HSE06+D3(BJ) predicts that ZnAs2Te (R3m, No. 160) has an electron band mass of 0.31 m₀.

r2SCAN+D3(BJ) predicts that C5H7Cl2N5 (Pnma, No. 62) has an enthalpy of formation of -0.30 eV/atom.

MACE-MPA-0 (machine-learned potential) predicts that Pd7Co2 (P-31m, No. 162) has a bulk elastic modulus of 165 GPa.

MACE-MPA-0 (machine-learned potential) predicts that MgSr4O5 (I4/mmm, No. 139) has a lowest q = 0 optical phonon frequency ν_opt (minus sign if imaginary) of -231.7 1/cm.

rev-vdW-DF2 gives As2S3 (Pnma, No. 62) a calculated Eg of 1.06 eV. In the lab, As2S3 (phase not stated) shows a band gap of 2.6 eV.

rev-vdW-DF2 predicts that Rh2BaSb2 (I4/mmm, No. 139) has a N(E) within ~0.2 eV of EF of 0.846 states/eV per atom.

PET-OMat-S (machine-learned potential) gives TaMoCN (P3m1) a lowest q = 0 optical phonon frequency ν_opt (minus sign if imaginary) of 99.14 1/cm.

PBEsol+DMFT predicts that Sc3Ag3VTe8 (R-3m) (at 1.5 GPa) has a highest long-lived on-site d-electron moment in the paramagnetic (PM) phase of 2.242 Bohr magnetons and a largest instantaneous d-shell magnetic moment of 2.638 Bohr magnetons.